Crystal  Symmetry  Theory  Maximum polar LO phonon wavenumber [cm^-1]
MnPdO4  C2/m  r²SCAN+U+rVV10 and HSE06  686
orthorhombic HfSrO3  Pnma  r²SCAN  706
tetragonal C16H8O10V2  I4_122  r²SCAN+rVV10 and HSE06  3788
ZnBeTe2  Pmn21  r²SCAN and r²SCAN+rVV10  487
AgNiF3  Cmcm  r²SCAN+U and HSE06  534
Al5Sb3Te3  Pmm2  r²SCAN and r²SCAN+rVV10  365
RbAsF6  R-3  r²SCAN  729
NiCaSi2O6 clinopyroxene  -  r²SCAN+U and HSE06  1128
orthorhombic TaCu2RbTe4  Ama2  r²SCAN and r²SCAN+rVV10  233
Ca3PCl3  Pm-3m  r²SCAN and r²SCAN+rVV10  351
Ba3SrCa2S6  C2/m  r²SCAN and r²SCAN+rVV10  299
triclinic NbFeF6  P-1  r²SCAN+U and HSE06  670